Computed values

Within DFT-r2SCAN, B replacing Si at the 90° Lomer dislocation in cubic Si (silicon) (space group No. 227) (Burgers vector 1/2⟨110⟩, line along ⟨110⟩, glide plane (001), core structure: 5/7 ring, one defect per 15.4 Å of line) (remark: the crystal between the cell's cores is strongly sheared) is found to have a B nearest-neighbour distance at the dislocation core (q = -1) of 1.98 angstrom, a Loewdin partial charge of the boron atom at the dislocation core, for overall defect charge -1 of -0.86 e, a lowest-energy site to core center distance (q = -1) of 4.0 angstrom and a percentage excess in Voronoi volume, in the pristine core, at its preferred site in charge state -1 of -10.9 %.